Calculated properties

magnesium hexafluorogermanate [Fm-3m, cubic], on the lattice of MgTiF6 by SOGGA (remark: without LO-TO splitting) -> highest phonon wavenumber at q = 0 (without LO–TO splitting) 637 1/cm
Rh3 Ta2 Y1 [P4/mmm, tetragonal] by HSEsol (remark: without LO-TO splitting) -> highest phonon wavenumber at q = 0 (without LO–TO splitting) 186 1/cm
TiWVC3 [P3m1], -1% biaxial strain in the (10-10) plane by r2SCAN (remark: without LO-TO splitting) -> highest phonon wavenumber at q = 0 (without LO–TO splitting) 696 1/cm
BaZrP2O8 [P-3m1] by HSE06 (remark: without LO-TO splitting) -> highest phonon wavenumber at q = 0 (without LO–TO splitting) 1226 1/cm
Au1 Ga1 N2 Zr4 [P-6m2, hexagonal] by MACE-MPA-0 (machine-learned potential) (remark: without LO-TO splitting) -> highest phonon wavenumber at q = 0 (without LO–TO splitting) 409 1/cm
Ga1 Ge1 Pt1 [F-43m, cubic] by PET-OMat-S (machine-learned potential) (remark: without LO-TO splitting) -> highest phonon wavenumber at q = 0 (without LO–TO splitting) 156 1/cm
LuCo4Au [F-43m] by r2SCAN (remark: without LO-TO splitting) -> highest phonon wavenumber at q = 0 (without LO–TO splitting) 279 1/cm
Hg1 In1 Ni1 Rh1 [F-43m, cubic], on the lattice of MgRhNiIn by MACE-MPA-0 (machine-learned potential) (remark: without LO-TO splitting) -> highest phonon wavenumber at q = 0 (without LO–TO splitting) 185 1/cm
C1 N1 V1 W1 [Pmn2_1, orthorhombic] by PBEsol (remark: without LO-TO splitting) -> highest phonon wavenumber at q = 0 (without LO–TO splitting) 791 1/cm
ordered In0.5Al0.5P0.75Sb0.25 [R3m, rhombohedral], +1% biaxial strain in the (11-20) plane by PBEsol (remark: without LO-TO splitting) -> highest phonon wavenumber at q = 0 (without LO–TO splitting) 420 1/cm
VMn3Sn2C2 [P3m1] by PBEsol (remark: without LO-TO splitting) -> highest phonon wavenumber at q = 0 (without LO–TO splitting) 658 1/cm
Na2 Rh1 [Fm-3m, cubic], at 1 GPa by r2SCAN (remark: doubtful; without LO-TO splitting) -> highest phonon wavenumber at q = 0 (without LO–TO splitting) 169 1/cm